First-principles data

According to r2SCAN+rVV10 with HSE06 band edges, the orthorhombic BeSiN₂ (010)/tetragonal Cu₂ZnGeSe₄ (101) heterojunction has a valence-band offset (film minus the substrate) of -2.48 eV and a conduction-band offset (film minus the substrate) of 3.22 eV. At the r2SCAN+rVV10 with HSE06 band edges level, the cubic CsBr (110)/monoclinic TiS₃ (001) heterojunction shows a valence-band offset (film minus the substrate) of -0.432 eV and a conduction-band offset (film minus the substrate) of 4.05 eV. At the r2SCAN+rVV10 with HSE06 band edges level, the cubic RbH (100)/cubic NaBr (100) heterojunction shows a valence-band offset (film minus the substrate) of 1.32 eV and a conduction-band offset (film minus the substrate) of -0.121 eV. According to r2SCAN+rVV10 with HSE06 band edges, the cubic Cu₃VS₄ (100)/TiO₂ (112) (I4₁/amd) heterojunction has a valence-band offset (film minus the substrate) of 2.61 eV and a conduction-band offset (film minus the substrate) of 1.02 eV. According to r2SCAN+rVV10 with HSE06 band edges, the trigonal MgCl₂ (0001)/cubic CsHgF₃ (100) heterojunction has a valence-band offset (film minus the substrate) of -2.58 eV and a conduction-band offset (film minus the substrate) of 2.09 eV. At the r2SCAN+rVV10 with HSE06 band edges level, R-3c Ga2O3(01-12) on R-3c GaF3(01-12) shows a valence-band offset (film minus the substrate) of 2.25 eV and a conduction-band offset (film minus the substrate) of -0.881 eV. According to r2SCAN+rVV10 with HSE06 band edges, Fm-3m Mg2Sn(110) on P212121 Ag2SiO3(001) has a valence-band offset (film minus the substrate) of 2.08 eV and a conduction-band offset (film minus the substrate) of 0.0981 eV. At the r2SCAN+rVV10 with HSE06 band edges level, the orthorhombic MgGeN₂ (010)/hexagonal InGaO₃ (0001) heterojunction shows a valence-band offset (film minus the substrate) of 1.02 eV and a conduction-band offset (film minus the substrate) of 1.89 eV.